According to r2SCAN meta-GGA, a neutral S-on-Se antisite defect in a sheet of SSeW (36-atom host supercell, chemical potentials taken from the elemental phases) has a defect formation enthalpy ΔH<sub>f</sub> of -0.5 eV.